Simulation summary

crystal; symmetry; method; result
triclinic Sr3Bi2V3O14; #2; r2SCAN meta-GGA; "C24 -7.1 GPa; C25 -0.9 GPa; C26 -4.9 GPa; C34 -3.1 GPa; C35 -4.4 GPa; C36 5.9 GPa"
triclinic MgVF6; #2; r2SCAN+U; "C24 23.5 GPa; C25 2.2 GPa; C26 -1.7 GPa; C34 0.3 GPa; C35 0.0 GPa; C36 -1.2 GPa"
orthorhombic CaSc2SiN4; #63; r2SCAN meta-GGA; "C11 392 GPa; C12 69.9 GPa; C13 77.1 GPa; C22 361 GPa; C23 78.8 GPa; C33 363 GPa"
triclinic C14H18O3; #1; r2SCAN+rVV10; "C11 17.4 GPa; C12 7.2 GPa; C13 8.5 GPa; C22 13.0 GPa; C23 8.1 GPa; C33 23.0 GPa"